Compound; Case; Method; Remark; Barrier to diffuse 10 Å from its lowest-energy site [eV]
extra K atom in OSG (SiCOH) with a CH3:Si ratio of 1:3; in charge state +1, mean value across supercells; DD-PBE0 on r2SCAN geometries; "not checked against measurements; the glass is a bond-switching model"; 0.50
an extra Mg atom in organosilicate glass (SiCOH) with one methyl group to three Si; charge +2, mean over cells; r2SCAN+rVV10 on r2SCAN geometries; "not checked against measurements; the glass is a bond-switching model"; 1.78
an extra Cu atom in amorphous TeO2; charge 0, mean over cells; PBEsol on r2SCAN geometries; "not checked against measurements; a learned potential made the glass; charge or spin leaves the guest in some cells"; 1.15
an extra La atom in hydrogenated amorphous carbon (a-C:H) with 36% H; charge 0, mean over cells; PBEsol on r2SCAN geometries; "not checked against measurements; the glass is a bond-switching model; charge or spin leaves the guest in some cells; a lower path may be missing"; 2.79
single interstitial Sn atom in a-InGaZnO₄; in charge state +4, mean value across supercells; r2SCAN; "not checked against measurements; a learned potential made the glass; a lower path may be missing"; 3.75
added copper atom in amorphous SiOₓ at x = 1.75; in charge state +1, mean value across supercells; HSE06 on r2SCAN geometries; "not checked against measurements; the glass is a bond-switching model"; 0.77
single interstitial Mn atom in a-SiO₂; in charge state 0, mean value across supercells; r2SCAN+rVV10 on r2SCAN geometries; "not checked against measurements; a learned potential made the glass"; 1.91
interstitial Sb atom in organosilicate glass (SiCOH) with 25% CH₂ bridges; in charge state 0, mean value across supercells; DD-PBE0 on r2SCAN geometries; "not checked against measurements; the glass is a bond-switching model; a lower path may be missing; an electronic state is unsure"; 2.22